Calculated properties

Compound	Space group	Case	Functional	Remark	Result
Ca3AsFBr2	P4/mmm	-	DFT-PBEsol	-	incompressibility 40 GPa
Al4Se4BrClI2	P1	-	SG4	doubtful	average electron effective mass 0.41 m0
KTlS	P3m1	-	MACE-MPA-0 (machine-learned potential)	-	wavenumber of the lowest-lying optical phonon at the Brillouin zone centre (negative if imaginary) 85.15 1/cm
BaZnIn3	I4mm	-	PET-OMat-S (machine-learned potential)	-	volume 28.4 Å³/atom
AgAu	Pmma	-	DFT-PBEsol	without LO-TO splitting	ω_max(Γ) 166 1/cm
Ba2ScTaO6	P4/mmm	-	DFT-PBEsol	-	average electron effective mass 0.58 m0
B31 NiSi	-	+2% strain applied along the [100] axis	DFT (r2SCAN)	-	wavenumber of the lowest-lying optical phonon at the Brillouin zone centre (negative if imaginary) 163.7 1/cm
TiIrAl3	P3m1	-	DFT (r2SCAN)	-	c-axis resistivity scaling figure of merit (ρ0λ) 11.38 10⁻¹⁶ Ω m²
Ba2LaRuO6	P-1	biaxially strained by +0.5% in the (100) plane	DFT (r2SCAN)	not the ground state; without LO-TO splitting	ω_max(Γ) 735 1/cm
AgPt3Cu2Al2	Fmmm	-	DFT (r2SCAN)	-	average nearest-neighbor distance around Ag (CN = 12) 2.712 Å
Mg2YAg	F-43m	-	PET-OMAD-S (machine-learned potential)	-	incompressibility 52 GPa
Mg2Ge2PBiAs2	C2	-	hybrid DFT (HSE06)	doubtful: it includes the strain energy of another functional's geometry	mixing energy relative to Mg2Ge2PAs3 and Mg2Ge2PBi3 in the C2 structure 13.71 meV/atom
BaCu2Al	R-3m	+1.5% strain applied along the [0001] axis	DFT (LDA)	-	volume 21.7 Å³/atom
La2Fe2Si2C	C2/m	-	DFT (LDA)	doubtful: it includes the strain energy of another functional's geometry	heat of formation -0.66 eV atom⁻¹
InGa5Al2P8	R3m	-	hybrid DFT (HSE06)	-	calculated lowest direct band-gap energy E_dir 2.029 eV
HfMoCu	P4/nmm	-	PET-OMat-S (machine-learned potential)	-	wavenumber of the lowest-lying optical phonon at the Brillouin zone centre (negative if imaginary) 75.44 1/cm
ZrAgGa	P63/mmc	-	DFT (r2SCAN)	-	ρ 8.132 g/cm^3; mean nearest-neighbor separation 2.743 Å; average nearest-neighbor distance around Zr (CN = 14) 3.047 Å
In2TeSe	P1	-	HSE06+D3(BJ)	-	calculated E_gap 1.10 eV
NiCuAl	Imm2	-	hybrid DFT (HSE06)	-	calculated E_gap 0.00 eV
La6LuScO2	Fm-3m	biaxially strained by +1% in the (001) plane	MACE-MPA-0 (machine-learned potential)	without LO-TO splitting	ω_max(Γ) 284 1/cm
Y3LuZn2In2	P-4m2	-	DFT (r2SCAN)	-	volume 24.2 Å³/atom
KLiTe	P63/mmc	-	DFT (LDA)	-	hole eff. mass (directional harmonic avg.) 0.518 m0; arithmetic mean of the Voigt and Reuss shear moduli 15.89 GPa; modulus of elasticity (Hill average) 38.61 GPa; elastic tensor component C11 55.15 GPa; elastic tensor component C12 14.71 GPa
HgIn4Sb4Se	R3m	same cell size and shape as HgIn4As4Se	GAM	-	calculated E_gap 0.00 eV
La4Ti4SiGeO18	Cm	-	DFT-PBEsol	-	highest Γ-point phonon frequency of the simulation cell 1008 1/cm